orthorhombic TaWB2 (space group Pmmn, no. 59), (111) surface / r2SCAN / adsorption energy of the undissociated N2 molecule with the r²SCAN meta-GGA -1.18 eV
rhombohedral YScO3 (space group R-3, no. 148) / HSE06 / calculated smallest valence-to-conduction band separation at the same k-point 6.34 eV / calculated Eg^SOC 6.21 eV [measured: YScO3 (phase not stated): band gap 5.8 eV (film, co-sputtered on Ge)]
orthorhombic Ba3NiP2 (space group Pnma, no. 62) / r2SCAN+rVV10 / ⟨γ⟩_Wulff 0.57 J m⁻² / area fraction of the dominant facet family in the Wulff shape 57 % / flatness of the Wulff construction 1.08 / elongation of the equilibrium crystal shape 1.34 / sphericity of the equilibrium crystal shape 0.89 / ΔEf (5 nm particle) -0.815 eV/atom
BaIrSn3 (space group I4mm) / r2SCAN / mean atomic volume 26.7 Å^3/atom
rhombohedral Sc2TaRe3 (space group R-3m, no. 166) / r2SCAN / heat of formation -0.32 eV/atom
trigonal KNaLa4Ge2Te3 (space group P3m1, no. 156) / PBEsol / ⟨γ⟩_Wulff 0.20 J m⁻² / area fraction of the dominant facet family in the Wulff shape 71 % / flatness of the Wulff construction 5.37 / elongation of the equilibrium crystal shape 1 / sphericity of the equilibrium crystal shape 0.57 / ΔEf (5 nm particle) -1.007 eV/atom
Cs2SiSb2 (space group Ibam) / r2SCANh / net spin moment 0.00 μB per atom
cubic BaAlSi (space group P213, no. 198) / r2SCAN / maximum atomic magnetic moment μ_max 0.07 μ_B / magnetic polarization J 0.00 T / abs((N_↑ − N_↓)/(N_↑ + N_↓)) at EF 0.00 % / ferromagnetic stabilization energy relative to the lowest competing magnetic order -13.1 meV per magnetic atom
tetragonal LiTiWSbO8 (space group P-421m, no. 113) / r2SCAN / modulus of rigidity (G) 78 GPa / E-modulus 196 GPa
orthorhombic Sc4TaN5 (space group Immm, no. 71), (105) surface / r2SCAN / specific surface energy 1.45 J m⁻²
hexagonal KSc5O2 (space group P-6m2, no. 187) / r2SCAN / heat of formation -1.45 eV/atom
orthorhombic Cs4In3AlSi2P8 (space group P21212, no. 18) / r2SCAN+rVV10 / direction-averaged CLTE at room temperature (full QHA with r2SCAN) 16.2 ppm/°C / fraction of the positive contribution to thermal expansion canceled by modes with negative Grüneisen parameters at room temperature (r2SCAN) 0.00 %
monoclinic Zn2In2GaAs3Te2 (space group C2, no. 5) / r2SCAN+rVV10 / heat of formation -0.41 eV/atom
tetragonal CuGaSiTe4 (space group I-4, no. 82) / r2SCAN+rVV10 / calculated band gap 1.02 eV
monoclinic Hf4Ir2Pd2Sn2SbAs (space group Pm, no. 6), (111) surface / r2SCAN / specific surface energy 1.32 J m⁻²
trigonal Sn9As6OS2 (space group P31m, no. 157) / r2SCAN / mean atomic volume 23.8 Å^3/atom
triclinic BaLa12Sn2MoO24 (space group P-1, no. 2) / r2SCAN / heat of formation -3.21 eV/atom
monoclinic TiTa2N4 (space group C2/m, no. 12) / r2SCAN / net spin moment 0.00 μB per atom
LaBi6SbS12 (space group P21/m) / r2SCAN+rVV10 / crystal density 6.29 g/cm³ / energy relative to the most stable decomposition products 16 meV/atom / cohesive energy of the solid 3.65 eV/atom
monoclinic Sc3O4F (space group C2/m, no. 12) / r2SCAN / modulus of rigidity (G) 56 GPa / E-modulus 149 GPa
PtSiS (space group Pca21) / HSE06 / calculated smallest valence-to-conduction band separation at the same k-point 2.35 eV / calculated Eg^SOC 1.84 eV
cubic Fe15Rh8B6 (space group Fm-3m, no. 225), (111) surface / r2SCAN / specific surface energy 2.24 J m⁻²
monoclinic ZnGaGeN3 (space group Cc, no. 9), (110) surface / r2SCAN+rVV10 (remark: may be polar) / specific surface energy 2.12 J m⁻²
orthorhombic Gd3GaO6 (space group Cmc21, no. 36) / r2SCAN / bulk modulus 145 GPa
PtIn2O4 (space group P21/c) / the study of doping limits (r2SCAN+rVV10, against HSE06's band edges) / p-type Fermi-level pinning energy above the valence-band maximum 0.30 eV / EC − EF at the n-type doping limit 0.17 eV
orthorhombic BaGdO2F (space group Imma, no. 74) / r2SCAN+U, at the ground state's structure / estimated energy of the trivalent cerium 5d state below the bottom of the conduction band 0.08 eV
tetragonal ZrNb2Bi (space group P4/nmm, no. 129) / r2SCAN / calculated band gap 0.00 eV
orthorhombic ScC (space group Pnma, no. 62), (210) surface / the study of a molecule's splitting in DFT (r2SCAN, on a path from the gas that only a learned potential relaxed) (remark: on (210)) / Ea(H2(g) dissociative adsorption, r2SCAN) 0 eV
hexagonal MoO3 (space group P63cm, no. 185) / r2SCAN / crystal density 3.91 g/cm³ / energy relative to the most stable decomposition products 9 meV/atom / cohesive energy of the solid 5.60 eV/atom [measured: MoO3 (orthorhombic, Pnma): density 4.692 g/cm³, cohesive energy 2136 kJ/mol (atomization energy at 0 K)]
tetragonal Mo5Si3 / r2SCAN / crystal density 8.23 g/cm³ / energy relative to the most stable decomposition products -28 meV/atom / cohesive energy of the solid 5.67 eV/atom / density of states at the Fermi level 0.50 per eV per atom [measured: density 8.19 g/cm³ (W5Si3 type)]
zircon-type BiVO4 / HSE06 / calculated band gap 3.74 eV
trigonal Lu2Sn2S5 (space group P-3m1, no. 164) / HSE06+D3 / calculated smallest valence-to-conduction band separation at the same k-point 0.92 eV / calculated Eg^SOC 0.85 eV / crystal density 5.91 g/cm³ / energy relative to the most stable decomposition products 138 meV/atom